First-principles data

Sr4MgZnSb4 (space group Cm), +1.5% biaxial strain in the (001) plane, other dimensions held by DFT-PBEsol -> me* 0.29 m_0